First-principles data

CsLaCl4 in #166, at 6 GPa by HSE06 → calculated Eg (direct) 6.141 eV
Zn2SSe in #156, -3% biaxial strain in the (0001) plane by PBE0 → calculated Eg (direct) 2.947 eV